Compound & System & Theory & Remark & Result \\
\hline
aqueous oxidation of the Si-Sb bond of SiF3-SbH2 (a cluster model of antimony-doped silicon) by HO2⁻ & reactants plus 3 explicit H2O, etchant conc. 1 M, multistep oxidative route & r²SCAN-D4/SMD//B3LYP-D4 & this method missed its lab check & free energy of the pre-reaction complex with respect to the isolated reactants at 25 °C 18.7 kJ mol⁻¹; ΔG of the adduct intermediate with respect to the separate reactants at 25 °C -56.3 kJ mol⁻¹; G(TS2) − G(separated reactants) at 25 °C (TS2: Sb–O formation, Si–Sb and O–O cleavage, H transfer) -60.7 kJ mol⁻¹; ΔG(separated reactants → product complex) at 25 °C -478.0 kJ mol⁻¹ \\
attack by H2O2, with retention of its O–O bond, that ruptures the Ge–O bond of a Ge(OGeH3)2(OH)-OGeH3 cluster representing GeO2 in aqueous medium & 3 added explicit waters, c(etchant) = 1 mol/L, along the associative path & r²SCAN-D4/SMD//B3LYP-D4 & this method missed its lab check & free energy of the pre-reaction complex with respect to the isolated reactants at 25 °C 10.9 kJ mol⁻¹; free energy of intermediate 1 (adduct) at 25 °C with respect to the separated reactants 42.5 kJ mol⁻¹; ΔG(IM2) relative to isolated reactants (adduct, T = 25 °C) 31.2 kJ mol⁻¹; free energy at 25 °C of the third activated complex (cleavage of the Ge-O bond) with the separated reactants taken as zero 43.8 kJ mol⁻¹; ΔG(separated reactants → product complex) at 25 °C 29.7 kJ mol⁻¹ \\
reaction of HF with Si(GeH3)(OH)2–GeH3 (model compound for SiGe) that cleaves the Si–Ge linkage in aqueous solution & 6 added explicit waters, c(etchant) = 1 mol/L, along the associative path & ωB97M-V/SMD//B3LYP-D4 & this method missed its lab check & free energy of the pre-reaction complex with respect to the isolated reactants at 25 °C 17.0 kJ mol⁻¹; ΔG‡(TS1) vs. separated reactants (Si–F formation, 25 °C) 54.5 kJ mol⁻¹; free energy of intermediate 1 (adduct) at 25 °C with respect to the separated reactants 40.4 kJ mol⁻¹; G_rel(TS2) at 25 °C (Si–Ge bond rupture, isolated reactants = 0) 45.7 kJ mol⁻¹; G_rel of intermediate 2 after bond scission and attachment of a new group to the center (25 °C, reference: separated reactants) 28.6 kJ mol⁻¹; ΔG‡ for H transfer via TS3 measured from the separated reactants at 25 °C 36.8 kJ mol⁻¹ \\
Zn-O bond-breaking reaction between HCl and Zn(OH)(H2O)2-OIn(OH)2(H2O) in water (model cluster for oxides of In, Ga, Zn or Sn, including IGZO and ITO) & 1 M pre-complexed etchant, +3 explicit H2O, new metal-ligand bond forms first & r²SCAN-D4/SMD//B3LYP-D4 & this method missed its lab check; includes the metal's uptake of water; the metal may hold too few waters; forms with a further bridge, which can be much lower, were left out & free energy of the pre-reaction complex with respect to the isolated reactants at 25 °C -74.9 kJ mol⁻¹; ΔG‡(TS1) vs. separated reactants (Zn–Cl formation, 25 °C) -64.7 kJ mol⁻¹; Gibbs free energy of the intermediate (bond intact, new non-water ligand on the metal) relative to the separated reactants at 25 °C -103.6 kJ mol⁻¹; relative Gibbs free energy of transition state 2 vs. separated reactants, Zn–O bond forming and Zn–O bond breaking, at 25 °C -61.2 kJ mol⁻¹; ΔG(separated reactants → product complex) at 25 °C -89.7 kJ mol⁻¹ \\
breaking of the Si-Ge bond in a cluster model of SiGe, SiH2(OH)-Ge(SiH3)3, on reaction with F⁻ in the aqueous phase & 3 added explicit waters, c(etchant) = 1 mol/L, along the associative path & r²SCAN-D4/SMD//B3LYP-D4 & this method missed its lab check & free energy of the pre-reaction complex with respect to the isolated reactants at 25 °C 14.4 kJ mol⁻¹; ΔG‡(TS1) vs. separated reactants (Si–F formation, 25 °C) 32.4 kJ mol⁻¹; G_rel of intermediate 2 after bond scission and attachment of a new group to the center (25 °C, reference: separated reactants) -9.7 kJ mol⁻¹; ΔG‡ for H transfer via TS3 measured from the separated reactants at 25 °C 2.5 kJ mol⁻¹; ΔG(separated reactants → product complex) at 25 °C -38.7 kJ mol⁻¹ \\
rupture of the Si–N linkage of the SiF2-NH moiety in a ring-shaped silicon nitride model cluster, SiF2NH(SiH2NH), by H3PO4 in water & 3 added explicit waters, c(etchant) = 1 mol/L, along the associative path & r²SCAN-D4/SMD//B3LYP-D4 & this method missed its lab check & free energy of the pre-reaction complex with respect to the isolated reactants at 25 °C 22.5 kJ mol⁻¹; free energy of intermediate 1 (adduct) at 25 °C with respect to the separated reactants 15.3 kJ mol⁻¹; free energy at 25 °C of the second activated complex (2 hydrogen transfers) relative to the sum of the individual reactant free energies 14.3 kJ mol⁻¹; ΔG(IM2) relative to isolated reactants (adduct, T = 25 °C) -66.4 kJ mol⁻¹; ΔG‡ for H transfer via TS3 measured from the separated reactants at 25 °C -52.6 kJ mol⁻¹; ΔG(INT3, adduct) vs. separated reactants at 25 °C -47.8 kJ mol⁻¹ \\
aqueous cleavage of the Ge-Ge bond of GeH2(OH)-GeH3 (a cluster model of germanium) by F⁻ with NH4⁺ & microsolvated by 3 additional H2O, c(preassociated etchant) = 1 mol/L, associative path & ωB97M-V/SMD//B3LYP-D4 & this method missed its lab check & free energy of the pre-reaction complex with respect to the isolated reactants at 25 °C 23.9 kJ mol⁻¹; free energy of intermediate 1 (adduct) at 25 °C with respect to the separated reactants 33.3 kJ mol⁻¹; relative Gibbs energy of TS2 (Ge-Ge cleavage, 25 °C, separated reactants = 0) 116.5 kJ mol⁻¹; G_rel of intermediate 2 after bond scission and attachment of a new group to the center (25 °C, reference: separated reactants) 109.8 kJ mol⁻¹; ΔG‡ for H transfer via TS3 measured from the separated reactants at 25 °C 125.6 kJ mol⁻¹; ΔG(separated reactants → product complex) at 25 °C 29.7 kJ mol⁻¹ \\
the aqueous cleavage of the Ga-O bond of Ga(OH)2(H2O)-OZn(OH)(H2O)2 (a cluster model of an oxide of In, Ga, Zn or Sn, such as IGZO or ITO) by oxalic acid & 3 further explicit waters, etchant at 1 mol/L, a path on which the metal first binds the new group & r²SCAN-D4/SMD//B3LYP-D4 & this method missed its lab check; includes the metal's uptake of water; the metal may hold too few waters; forms with a further bridge, which can be much lower, were left out & free energy of the pre-reaction complex with respect to the isolated reactants at 25 °C -70.5 kJ mol⁻¹; ΔG‡(TS1) vs. separated reactants (Ga–O formation, 25 °C) -34.3 kJ mol⁻¹; relative free energy of the bond-intact second intermediate bearing a new non-aqua ligand on the metal (25 °C, sum of isolated reactants set to zero) -93.2 kJ mol⁻¹; relative Gibbs energy of TS3 (Ga-O scission and H transfer, 25 °C, separated reactants = 0) -39.7 kJ mol⁻¹; ΔG(separated reactants → product complex) at 25 °C -74.0 kJ mol⁻¹ \\
aqueous-phase hydrolysis of the Zr-O linkage by H3O⁺ in the ZrF3-OZr(OH)3 cluster representing ZrO2 & hydrolysis reaction, 3 additional explicit waters, etchant concentration 1 mol/L & ωB97M-V/C-PCM//B3LYP-D4 & this method missed its lab check; includes the metal's uptake of water; the metal may hold too few waters; forms with a further bridge, which can be much lower, were left out & free energy of the pre-reaction complex with respect to the isolated reactants at 25 °C -166.4 kJ mol⁻¹ \\
TaO(OH)2–OTaO(OH)2 + H2O (aqueous Ta–O cleavage assisted by NH3, Ta2O5 cluster model) & hydrolysis reaction, 3 additional explicit waters, etchant concentration 1 mol/L & r²SCAN-D4/SMD//B3LYP-D4 & this method missed its lab check; includes the metal's uptake of water; the metal may hold too few waters; forms with a further bridge, which can be much lower, were left out & free energy of the pre-reaction complex with respect to the isolated reactants at 25 °C -122.2 kJ mol⁻¹; ΔG(separated reactants → product complex) at 25 °C -63.6 kJ mol⁻¹ \\
Si–Si cleavage through NH3-assisted water attack on SiH2F-SiH3 (a molecular model of silicon) in aqueous solution & 3 added explicit waters, c(etchant) = 1 mol/L, along the associative path & LC-ωPBE-D3(BJ)/SMD//B3LYP-D4 & this method missed its lab check & free energy of the pre-reaction complex with respect to the isolated reactants at 25 °C 25.9 kJ mol⁻¹; G_rel of the 1st TS (Si–O formation with 2-fold H transfer, 25 °C, separated reactants as reference) 34.6 kJ mol⁻¹; free energy of intermediate 1 (adduct) at 25 °C with respect to the separated reactants 11.5 kJ mol⁻¹; relative Gibbs energy of TS2 (Si-Si cleavage, 25 °C, separated reactants = 0) 52.7 kJ mol⁻¹; G_rel of intermediate 2 after bond scission and attachment of a new group to the center (25 °C, reference: separated reactants) 43.2 kJ mol⁻¹; ΔG(separated reactants → product complex) at 25 °C -90.5 kJ mol⁻¹ \\
hydrolytic cleavage of the Si-O linkage of Si(CH2OH)(OH)2-OSiH3 in neutral water (cluster model, low-k film or silane monolayer) & associative mechanism, in pure water, 3 extra water molecules treated explicitly & r²SCAN-D4/SMD//B3LYP-D4 & this method missed its lab check & free energy of the pre-reaction complex with respect to the isolated reactants at 25 °C 1.3 kJ mol⁻¹; ΔG of the adduct intermediate with respect to the separate reactants at 25 °C 64.7 kJ mol⁻¹; ΔG(separated reactants → product complex) at 25 °C 15.1 kJ mol⁻¹ \\